DFT results

At the r2SCAN level, an O atom (bonded to 1 In, 1 Ga and 1 Zn; 3.28 Å from the defect) at an O vacancy holding one H (charge +1; as H on metal; the missing O was bonded to 2 In and 2 Zn; nearest metals Zn at 2.0 Å, In at 2.2 Å, Zn at 2.2 Å, In at 2.3 Å and Ga at 3.7 Å) in amorphous In-Ga-Zn-O (In:Ga:Zn = 5:1:6) (remark: not checked against measurements; a learned potential made the glass; without the cell's charged background, about 0.2 eV higher per unit of positive charge; with the core hole its sign may differ) shows an O 1s binding energy shift without final-state effects, relative to the O average in the defect-free film of -0.36 eV and a defect-induced initial-state shift in the O 1s binding energy of the same atom of 0.20 eV.
According to ωB97M-V//r2SCAN+rVV10, the reaction Hf* + 4 F* + 2 HI(g) → Hf vacancy + HfF2I2(g) + 2 HF(g) at a top Hf atom (originally bonded to 5 F and 1 O) on amorphous HfO2 with 6.7 F per nm² (1.19 nm² cell) (remark: r2SCAN+rVV10 missed its lab check on which materials etch; one patch of a glass that a learned potential made; the surface is metastable, as it has a lower form) has an energy change of the overall reaction per etched atom of 5.15 eV.
According to LDA, polar orthorhombic (Pca21) HfO2 with Sr on 3.12% of the cation sites and compensating vacancies on 1.56% of the O sites ((001) film, +1% biaxial strain, Hf31SrO63 SQS cell, single domain, axis 1 = long axis, axis 3 ∥ P (fluorite reference)) (remark: not checked against measurements) has a second-order elastic constant C11 of 370 GPa, a second-order elastic constant C22 of 384 GPa, a second-order elastic constant C33 of 367 GPa, a second-order elastic constant C23 of 123 GPa, a second-order elastic constant C13 of 117 GPa and a second-order elastic constant C12 of 138 GPa.
At the r2SCAN with HSE06 band edges level, Ce on Si's site in diamond cubic Si (space group Fd-3m) (in the growth that favours it most, with chemical potentials relative to the elements of -2.05 eV for Ce and 0 eV for Si) (remark: not converged with the cell's size; not checked against measurements) shows a formation energy (charge +2, Fermi level at VBM) of 4.30 eV, a formation energy (charge +1, Fermi level at VBM) of 3.92 eV, a formation energy (charge 0, Fermi level at VBM) of 4.58 eV, a formation energy (charge -1, Fermi level at VBM) of 5.37 eV, a formation energy (charge -2, Fermi level at VBM) of 7.11 eV and a formation energy with the Fermi level at midgap of 4.49 eV.